Calculated properties

crystal  space group  system  functional  remark  result
(110)-oriented BrClK2 surface  P4/mmm  slab thickness = 6.6 Å  DFT (PBE)  -  ionization potential 6.13 eV
Sb  -  (0001) film, about 11 Å thick  PBE+D3(BJ)  doubtful  work function 4.41 eV
Al3AsGa2Sb4  Cm  -  DFT (PBEsol)  -  hole mass (harmonic mean over directions) 0.109 m_e; energy of mixing from Ga5AsSb4 and Al5AsSb4 in the Cm structure 6.525 meV/atom
NaNb2O5  Cmmm  -  DFT (PBE)  -  density of states within about 0.4 eV of the Fermi level 0.192 states/eV per atom
(100)-oriented PbFCl-type BrFSr surface  -  slab thickness = 4.2 Å  PBE0@PBE  -  computed smallest direct gap 6.642 eV
Al5GaN6  P31m  C substituting for N (C_N) (site 3 of 3), 5.56% C-doped  DFT (PBEsol)  -  net spin moment of the cell 1 μB; largest spin moment on one atom 0.266 μB
GaIn2LuO6  R3  -  SCAN  doubtful: it includes the strain energy of another functional's geometry  energy of mixing from GaIn3O6 and GaLu3O6 in the R3 structure 8.738 meV/atom
GeNi2Si  P2_1/m  -  DFT (PBEsol)  -  density of states within about 0.2 eV of the Fermi level 0.314 states/eV per atom